Simulation summary

cubic Li$_{3}$SbS$_{4}$ [P-43m], -0.5% isotropic strain within the (001) plane by r²SCAN (remark: without LO-TO splitting) → top zone-centre optical mode 401 cm⁻¹
cubic PtNi$_{4}$Hf [F-43m] by PBEsol (remark: without LO-TO splitting) → top zone-centre optical mode 395 cm⁻¹
monoclinic Pb$_{5}$Se$_{4}$Te [C2/m], uniaxial strain ε = +0.75% along [001] by r²SCAN (remark: without LO-TO splitting) → top zone-centre optical mode 134 cm⁻¹
RuB [Immm] by r²SCAN (remark: without LO-TO splitting) → top zone-centre optical mode 800 cm⁻¹
trigonal Ga$_{3}$InP$_{3}$Sb [P3m1] by LDA (remark: without LO-TO splitting) → top zone-centre optical mode 369 cm⁻¹
rhombohedral Sn$_{2}$Zn$_{2}$S$_{3}$Se [R3m] by PET-OMAD-S (machine-learned potential) (remark: without LO-TO splitting) → top zone-centre optical mode 287 cm⁻¹
monoclinic Hg$_{2}$Cd$_{2}$Mg$_{2}$TeS$_{5}$ [C2], uniaxial ε_[010] = +3%, ε$_{⊥}$ = 0 by r²SCAN (remark: without LO-TO splitting) → top zone-centre optical mode 327 cm⁻¹
tetragonal Au$_{4}$Ti [I4/m] by r²SCAN (remark: without LO-TO splitting) → top zone-centre optical mode 202 cm⁻¹
rhombohedral ZnMg$_{4}$Se$_{5}$ [R3m], at the lattice parameters of Mg$_{4}$ZnS$_{5}$ by SevenNet-l3i5 (machine-learned potential) (remark: without LO-TO splitting) → top zone-centre optical mode 381 cm⁻¹
LiScTe2 [P-3m1] by PBEsol (remark: without LO-TO splitting) → top zone-centre optical mode 317 cm⁻¹
cubic CoCr$_{2}$ [Fd-3m], -1% isotropic strain within the (111) plane by MEAM (force field) (remark: without LO-TO splitting) → top zone-centre optical mode 816 cm⁻¹
rhombohedral BaB$_{2}$ZrO$_{6}$ [R-3] by PBEsol (remark: without LO-TO splitting) → top zone-centre optical mode 1240 cm⁻¹